Simulation summary

Compound; Symmetry; Case; Functional; Remark; Result
Bi2ClS4Sc; C2/m; (0 1 0) surface plane, 7.8 Å film; HSE06; -; E_vac − E_CBM 4.27 eV
MnS4Sb2; P-1; -; v2-sregTM; not the ground state; highest spin moment of any atom 4.305 μB